Calculated properties

| formula | system | method | remark | average initial-state hafnium 4f core-level binding energy shift with respect to the mean line position within the amorphous HfO2 [eV] | minimum Hf 4f binding-energy shift in the initial-state approximation, referenced to the mean line inside the amorphous HfO2 layer [eV] | highest Hf 4f core-level BE shift excluding final-state effects, referenced to the mean line inside the amorphous HfO2 [eV] |
|---|---|---|---|---|---|---|
| HfO2/nitrided SiO2 on Si(001) | model's 7 Hf atoms bonded to seven O in the amorphous HfO2 in a stack | PBEsol on HSE06 geometries | atoms' shifts narrowly missed their lab check; one small model of the interface; the frozen core made Hf's shifts 21% too large in test molecules | 0.14 | -0.27 | 0.46 |